CaAlBSnO6 (R3) was studied in PBEsol, where its mean electron effective mass equals 0.51 electron masses.

ZnAl2O4 spinel (under biaxial strain of +3.6% in the (111) plane) was studied in HSE06, where its mean electron effective mass equals 0.35 electron masses.

C16H4Br4N4 (P-1) (under biaxial strain of +3.6% in the (100) plane) was studied in r²SCAN+D3(BJ) (remark: doubtful), where its mean electron effective mass equals 2.59 electron masses.

Within rev-vdW-DF2, ordered SnSe0.5Te0.5 (Pmn21) (remark: doubtful: the gap is so narrow that the bands may be inverted) is found to have a mean electron effective mass of 0.19 electron masses.

Within rVV10, C8H12S4 (P-1) (remark: doubtful) is found to have a mean electron effective mass of 2.48 electron masses.

Sn5Se2I6 (C2/m) was studied in r²SCAN+rVV10, where its mean electron effective mass equals 0.43 electron masses.

Mg2HgCdTe4 (P3m1) was studied in PBEsol, where its mean electron effective mass equals 0.07 electron masses.

Within PBEsol, Nb4Co4SiGe3 (P-43m) (at the lattice parameters of V4Co4SiGe3) is found to have a mean electron effective mass of 0.20 electron masses.